DFT results

crystal, case, theory, remark, result
thallium-doped Si3Ge (P-4m2) containing 7.5×10²⁰ cm⁻³ of substitutional Tl_Si (2.08% of that sublattice), "ordered-alloy crystal, periodically repeated neutral dopant, C2v site next to 2 Si and 2 Ge, fixed undoped r2SCAN cell", r2SCAN, "the same calculation in HSE06 missed its lab check; another form is close in energy, and other methods may prefer it", change from spin-orbit coupling in the optical effective mass (undoped host with as many holes in rigid bands) 5 %
InP (F-43m) with Hf on 3.12% of the In sites (6.1×10²⁰ cm⁻³), "periodic array of neutral dopants, at the undoped r2SCAN+rVV10 lattice", r2SCAN, "the same calculation in HSE06 missed its lab check; dopant states pin the Fermi level, so the carrier count is an estimate", change from spin-orbit coupling in the optical effective mass (undoped host with as many electrons in rigid bands) 0.0 %
GaP (F-43m) with Cd replacing 1.56% of the Ga atoms (3.9×10²⁰ cm⁻³), "host at its undoped r2SCAN lattice constants, with an ordered array of neutral impurities", r2SCAN, the same calculation in HSE06 missed its lab check, change from spin-orbit coupling in the optical effective mass (undoped host with as many holes in rigid bands) 7 %
ZnSe (F-43m) with a substitutional phosphorus concentration of 1.4×10²¹ cm⁻³ (6.25% of the selenium sublattice), "host at its undoped r2SCAN lattice constants, with an ordered array of neutral impurities", r2SCAN, the same calculation in HSE06 missed its lab check, change from spin-orbit coupling in the optical effective mass (undoped host with as many holes in rigid bands) 26 %
ZnO (P63mc) with Br on 1.39% of the O sites (5.9×10²⁰ cm⁻³), "periodic array of neutral dopants, at the undoped r2SCAN lattice", r2SCAN, the same calculation in HSE06 missed its lab check, change from spin-orbit coupling in the optical effective mass (undoped host with as many electrons in rigid bands) 0.0 %
BP (F-43m) with a substitutional selenium concentration of 1.3×10²¹ cm⁻³ (3.12% of the phosphorus sublattice), "host at its undoped r2SCAN lattice constants, with an ordered array of neutral impurities", r2SCAN, the same calculation in HSE06 missed its lab check, change from spin-orbit coupling in the optical effective mass (undoped host with as many electrons in rigid bands) 0.0 %
InSb (F-43m) with S replacing 6.25% of the Sb atoms (9.0×10²⁰ cm⁻³), "ordered array of charge-neutral dopants, undoped lattice constants from r2SCAN+rVV10", r2SCAN, the same calculation in HSE06 missed its lab check, change from spin-orbit coupling in the optical effective mass (undoped host with as many electrons in rigid bands) 1 %
SrTiO3 in the cubic Pm-3m structure with 1.23% of the O atoms replaced by F (6.2×10²⁰ cm⁻³), "host at its undoped r2SCAN lattice constants, with an ordered array of neutral impurities", r2SCAN, the same calculation in HSE06 missed its lab check; forms that distort the whole host were lower, change from spin-orbit coupling in the optical effective mass (undoped host with as many electrons in rigid bands) 2 %
"zirconium-doped Zn2SnO4 (P4122) (Zr on 3.12% of Zn sites, 7.7 × 10²⁰ Zr atoms per cm³)", "periodic array of neutral dopants, site beside 6 O, at the undoped r2SCAN lattice, site symmetry 2", r2SCAN, "the same calculation in HSE06 missed its lab check; another form is close in energy, and other methods may prefer it", change from spin-orbit coupling in the optical effective mass (undoped host with as many electrons in rigid bands) 0.0 %